Calculated properties

Q: What does r²SCAN give for tetragonal SrNiIrSn₂ in No. 129?
A: The E_form is -0.5 eV atom⁻¹.